Simulation summary

orthorhombic scandium indium oxide Sc3InO2 (Pmmn, orthorhombic), (101)-oriented surface | r²SCAN+rVV10 | work function φ 3.56 eV
tetragonal praseodymium silicide Pr5Si4 (P41212, tetragonal), (110)-oriented surface | r²SCAN | work function φ 2.65 eV
orthorhombic Nd3SbSe2 (Immm, orthorhombic), (010)-oriented surface | r²SCAN | work function φ 2.92 eV
monoclinic zirconium tin antimonide Zr3Sn4Sb2 (C2, monoclinic), (20-1)-oriented surface | r²SCAN | work function φ 4.05 eV
tetragonal yttrium aluminum hydride Y2AlH2 (I4/mmm, tetragonal), (103)-oriented surface | r²SCAN | work function φ 3.37 eV
orthorhombic strontium indium germanide Sr2InGe3 (Pnma, orthorhombic), (210)-oriented surface | r²SCAN | work function φ 3.64 eV
ζ-Ti4N3, (10-14)-oriented surface | r²SCAN | work function φ 3.08 eV
tetragonal hafnium silicide Hf3Si (P42/n, tetragonal), (100)-oriented surface | r²SCAN+rVV10 | work function φ 3.72 eV
orthorhombic scandium molybdenum germanide ScMoGe (Pnma, orthorhombic), (001)-oriented surface | r²SCAN | work function φ 3.80 eV
tetragonal ZrTi2Ga4 intermetallic (I4/mmm, tetragonal), (103)-oriented surface | r²SCAN | work function φ 3.77 eV
trigonal Sc3Ni2Ir intermetallic (P-3m1, trigonal), (01-11)-oriented surface | r²SCAN+rVV10 | work function φ 3.42 eV
orthorhombic niobium carbide Nb6C5 (Pmmm, orthorhombic), (310)-oriented surface | r²SCAN | work function φ 3.75 eV
Zr3O (R-3c), (10-10) surface | r²SCAN+rVV10 | work function φ 3.17 eV
orthorhombic NdTe2Se (Cmcm, orthorhombic), (010)-oriented surface | r²SCAN+rVV10 | work function φ 4.89 eV
tetragonal NiOs intermetallic (P4/mmm, tetragonal), (100)-oriented surface, non-spin-polarized | r²SCAN | work function φ 4.86 eV
orthorhombic Ti3ON (Imm2, orthorhombic), (010)-oriented surface | LDA | work function φ 3.39 eV
monoclinic Ba3Zn2Al intermetallic (C2/c, monoclinic), (010)-oriented surface | r²SCAN | work function φ 1.86 eV
cubic TiW intermetallic (Fd-3m, cubic), (210)-oriented surface | r²SCAN | work function φ 3.93 eV
tetragonal titanium molybdenum germanide Ti2MoGe2 (P4/mbm, tetragonal), (211)-oriented surface | r²SCAN | work function φ 4.34 eV
BaIrAl3 (Imma), (100) surface | r²SCAN+rVV10 | work function φ 3.27 eV
monoclinic CaRh3 intermetallic (C2/m, monoclinic), (20-1)-oriented surface | r²SCAN | work function φ 3.06 eV
WFeB (Pnma), (210) surface | r²SCAN | work function φ 4.93 eV
hexagonal LaCu5Sn intermetallic (P63/mmc, hexagonal), (0001)-oriented surface | r²SCAN | work function φ 2.96 eV
Au2Ga2Sb (P63/mmc), (0001) surface | r²SCAN | work function φ 4.53 eV
monoclinic hafnium molybdenum oxide Hf2MoO6 (P21/c, monoclinic), (001)-oriented surface | r²SCAN+rVV10 | work function φ 4.87 eV
tetragonal HfIr2 intermetallic (I41/amd, tetragonal), (116)-oriented surface | r²SCAN | work function φ 4.75 eV
tetragonal Mo5Cr4 intermetallic (I4/mmm, tetragonal), (332)-oriented surface, non-spin-polarized | LDA | work function φ 4.41 eV
ZrTaOs (Imma), (121) surface | r²SCAN | work function φ 3.96 eV
monoclinic Hf6C5N (C2/m, monoclinic), (131)-oriented surface | GGA-PBEsol | work function φ 3.67 eV
cubic thallium ruthenium oxide Tl2Ru2O7 (Fd-3m, cubic), (110)-oriented surface | r²SCAN | work function φ 5.31 eV
tetragonal LiHfAl6 intermetallic (P4/mmm, tetragonal), (112)-oriented surface | r²SCAN | work function φ 4.25 eV
orthorhombic Y3Ni intermetallic (Pnma, orthorhombic), (010)-oriented surface | r²SCAN | work function φ 2.91 eV